{"compound": "CaHf₃B₈ (calcium hafnium boride)", "space_group": "No. 191", "method": "r²SCAN", "calculated density [g/cc]": 8.80, "energy relative to the most stable decomposition products [meV atom⁻¹]": 28, "cohesive energy [eV/atom]": 6.78, "density of states at the Fermi level [per eV per atom]": 0.15}